Simulation summary

BaAl2Si2 (space group I4/mmm)
functional: r2SCAN
heat of formation: -0.36 eV per atom

SrAuP (space group Pnma)
functional: r2SCAN+rVV10
heat of formation: -0.93 eV per atom

CaPdPtGe2 (calcium palladium platinum germanide) (space group I-4m2, No. 119)
functional: r2SCAN
heat of formation: -0.77 eV per atom

NaSrBiI2 (sodium strontium bismuth iodide) (space group I4/mmm, No. 139)
functional: r2SCAN+rVV10
heat of formation: -1.40 eV per atom

CaPbTi2O6 (calcium lead titanium oxide) (space group Pc, No. 7)
functional: r2SCAN+rVV10
heat of formation: -3.03 eV per atom

F6Ga2Si (space group P-3m1, No. 164)
functional: r2SCAN+rVV10
heat of formation: -2.64 eV per atom

ClIN (space group C2/m, No. 12)
functional: r2SCAN+rVV10
heat of formation: -0.14 eV per atom

ZnGa2TiN4 (zinc gallium titanium nitride) (space group P3m1, No. 156)
functional: r2SCAN
heat of formation: -0.81 eV per atom

ZrCd intermetallic (space group P4/mmm, No. 123)
functional: r2SCAN
heat of formation: -0.09 eV per atom

Ba3Ge3I2 (space group C2/m)
functional: r2SCAN+rVV10
heat of formation: -1.15 eV per atom

Pb2MgF6 (lead magnesium fluoride) (space group Aea2, No. 41)
functional: r2SCAN
heat of formation: -2.99 eV per atom

α-GaLiO2
functional: r2SCAN+rVV10
heat of formation: -2.23 eV per atom